Calculated properties

compound; space group; system; functional; remark; result
a single Mo adatom at an A step (with a square microfacet) of Al(111); -; -; transition-state theory on RPBE with r2SCAN+rVV10's prefactor; "the same calculation in r2SCAN+rVV10 missed its lab check on barriers; the adatom is metastable, as it's lower once it enters or rearranges the surface"; "periphery-diffusion hopping rate per path along the foot of the step at 25 °C 4100 s⁻¹; periphery-diffusion hopping rate per path along the foot of the step at 100 °C 280000 s⁻¹; periphery-diffusion hopping rate per path along the foot of the step at 250 °C 3.4e+07 s⁻¹; periphery-diffusion hopping rate per path along the foot of the step at 400 °C 4.8e+08 s⁻¹"
clean Ir(111) surface; -; "Si atom (in SiH; bonded to H, and to 3 Ir of the surface) of the adsorbed product of the step SiH3* → SiH2* + H* (earlier: SiH4 dissociates at its bond to H), areal coverage of 0.98 per square nanometer"; r2SCAN ΔSCF on r2SCAN+rVV10 geometries; "not checked against measurements; one H had left the Si atom beforehand, which the equation doesn't show; the product may have lower forms"; "shift in Si 2p3/2 core ionisation energy (binding energy plus adsorbate-free surface work function) relative to silicon attached to 4 H in SiH4 gas -1.93 eV; initial-state Si 2p3/2 binding energy shift (vs. Si bound to 4 H in gaseous SiH4, work function of the adsorbate-free surface added) 1.92 eV; final-state (FS) term of the Si 2p3/2 CLS (ref. Si bound to 4 H in SiH4 gas, adsorbate-free surface WF added) -3.85 eV"
cleavage of the Mo–O bond by aqueous OH⁻ in the MoO2(OH)-OMoO2OH cluster model of MoO3; -; with 1 more explicit water and 1 M etchant, by hydrolysis; LC-ωPBE-D3(BJ)/SMD//B3LYP-D4; "this method missed its lab check; includes the metal's uptake of water; the metal may hold too few waters; with so few waters the separated reactants lie too high, so the etchant seems too reactive; forms with a further bridge, which can be much lower, were left out"; "free energy of the pre-reaction complex with respect to the isolated reactants at 25 °C -102.0 kJ/mol; relative Gibbs free energy of the Mo–O cleavage TS at 25 °C (separated reactants = 0) -87.7 kJ/mol; relative Gibbs energy of the post-reaction complex (25 °C, separated reactants as zero) -98.4 kJ/mol"
amorphous In-Zn oxide (In:Zn = 1:1); -; "Zn atom (bonded to 4 O; 3.67 Å from the defect) at an O vacancy holding one H (charge -1; as H on metal; the missing O was bonded to 1 In and 2 Zn; nearest metals Zn at 1.8 Å, In at 2.4 Å, Zn at 2.4 Å, In at 3.4 Å and Zn at 3.7 Å)"; HSE06 on r2SCAN geometries; "such values missed their lab check; a learned potential made the glass; it may ionize in a larger cell; metals trap two of the electrons, and in HSE06 such forms are almost never as stable as charge +1"; ⁶⁷Zn C_Q 17.6 MHz
amorphous W36Si54C10; -; melt-quenched; LDA on PBEsol geometries; a learned potential made the glass; g(EF) 0.39 states/(eV atom)
MgF2(110); -; reaction Mg* + 2 F* + en(g) → Mg vacancy + MgF2(en)(g) (en = ethylenediamine) at a top Mg atom (originally bonded to 5 F), cell area 1.58 nm²; ωB97M-V//r2SCAN+rVV10; not checked against measurements; overall reaction energy, normalized per atom removed 3.88 eV
amorphous phase of GeSe; -; reaction Ge-Se + H2O → Ge-OH + H-Se of one molecule with one Ge-Se bond, at one Ge–Se–Ge linkage of 94°, 2.4 Å breaking bond selected for a low-energy final state, target Ge bonded to 4 Se, leaving Se to 2 Ge; r2SCAN on r2SCAN+rVV10 geometries; "barely checked against measurements; a learned potential made the glass; probably about 0.2 eV too low, to judge by coupled cluster on molecules; a higher saddle may lie on the way"; "TS energy (relative to the isolated molecule and bare glass) 0.98 eV; Ea (from the molecule's lowest state next to the bond) 0.94 eV"
adsorbate-free TiN(100); -; one impact of a neutral 25 eV Kr atom, normal impact, 0.1 Å off the highest Ti site, straight-line path 0.10 Å from an Ti 0.2 Å beneath the top and 0.10 Å from an N 2.2 Å beneath the top, slab temperature 0 K, depth zero at the host's top atom, positive beneath and negative above it; r2SCAN molecular dynamics; one trajectory, not a mean; "PE gain (t = 77.2 fs) 17.48 eV; PE gain (t = 110.7 fs) 10.40 eV; PE gain (t = 131.1 fs) 9.53 eV; PE gain (t = 148 fs) 6.88 eV; PE gain (t = 185.3 fs) 8.30 eV; PE gain (t = 202.2 fs) 7.88 eV"
zinc blende indium phosphide; #216; niobium substitutional on indium (Nb_In), net magnetization 1 μB (q = +1), 2 μB (q = 0); DD-r2SCAN; such values missed their lab check; "Franck–Condon shift dFC in charge state +1, from the geometry of charge state 0 0.14 eV; Huang–Rhys factor in charge state +1, starting from the geometry of charge state 0 5.8; 1D effective phonon energy ħΩ, charge +1, +1/0 CCD 22 meV; Franck–Condon shift dFC in charge state 0, from the geometry of charge state +1 0.14 eV; Huang–Rhys factor in charge state 0, starting from the geometry of charge state +1 5.7; 1D effective phonon energy ħΩ, charge 0, +1/0 CCD 23 meV"
aqueous oxidation of the Si-Ge bond of SiH2-Ge on an edge of a ten-atom cage cut from silicon and capped with H, as on a (100) face, with Si elsewhere (a cluster model of SiGe) by peracetic acid; -; 1 M etchant, 3 extra explicit solvent waters, competing path to the lowest found, oxidation in multiple steps; ωB97M-V/C-PCM//B3LYP-D4; "this method missed its lab check; ωB97M-V's barriers for Ge and SiGe are far above those from measured etch rates"; ΔG‡(25 °C, largest rise from reactants or any earlier minimum) 133.1 kJ/mol
N transfer from adsorbed CH2N to the Mo/Si-terminated tetragonal MoSi2(110) surface to give CH2* and N*; -; -; harmonic transition-state theory on r2SCAN+rVV10//rev-vdW-DF2; the same calculation in rev-vdW-DF2 missed its lab check on barriers; "200 °C forward rate constant, log10(k/s⁻¹) -0.2; 300 °C forward rate constant, log10(k/s⁻¹) 2.2; 400 °C forward rate constant, log10(k/s⁻¹) 3.9; 300 °C reverse rate constant per site at unit coverages, log10(k/s⁻¹) -4.4"
reaction AlI3* → AlI2* + I* on Al-terminated θ-CuAl2(001) precovered with 3.8 (Cp) per nm²; -; A = 1.83 nm²; rev-vdW-DF2; "this method missed its lab check on clean surfaces' barriers; the search may have missed a lower arrangement of the layer; no saddle, and the path may rise further"; peak energy of the proposed reaction pathway with respect to the gaseous reactant 0.31 eV